Simulation summary

formula  symmetry  system  functional  remark  result
reaction MoH(Cp)* → MoH* + (Cp)* on Si-terminated tetragonal MoSi2(112)  -  -  RPBE//rev-vdW-DF2  no saddle, and the path may rise further; the top lies below the separated reactants or products  activation energy along the proposed path, from the adsorbed reactant 1.46 eV
baddeleyite-type HfO2  -  Cu interstitial (Cu_i), charge +2, spin 1/2, about Ci symmetry, nucleus: Hf with 7 O at 2.04 to 2.20 Å, 2.96 Å from the atom with the most spin, mean of 2 alike  r2SCAN on HSE06 geometries  -  local spin population from Voronoi analysis -0.003 electrons
face-centred cubic rhodium (100) surface carrying one silicon adatom per surface cell  -  surface area per cell: 116 Å²  r²SCAN  not checked against measurements  k∥-conserving fraction of electron reflection 0.73; interband share of electron reflection 0.31
Ru  P63/mmc  randomly distributed substitutional P on Ru sites, concentration of 12.0 per 100 host sites  PBEsol  -  g(EF), electronic density of states per atom at the Fermi level 0.82 states/(eV atom)